DFT results

Compound	Space group	System	Functional	Result
Pt (platinum)	-	(111)-oriented film, thickness of about 9 Å, with substitution of the outermost Pt by Ni	DFT-LDA	density of states within about 0.2 eV of the Fermi energy 1.963 states/eV per atom; spin polarisation in the vicinity of the Fermi level -61.90 %; largest single-site spin moment (m_max) 0.852 μ_B
BaAg2Ge2	No. 139	(1 0 0) facet, thickness t = 4.6 Å	r2SCAN meta-GGA	density of states within about 0.2 eV of the Fermi energy 0.668 states/eV per atom